Simulation summary

amorphous SiO2 with 4.1 Si-CH3 groups/nm², tricarbonyl(trimethylenemethane)ruthenium adsorbed, 10 Pa gas pressure, 1.45 nm² cell; transition-state theory on rev-vdW-DF2//r2SCAN+rVV10 (remark: not checked against measurements; one patch of a glass that a learned potential made; the slab may have a lower form); log10 of the equilibrium fractional coverage by the intact molecule at 250 °C, ignoring reactions -9.1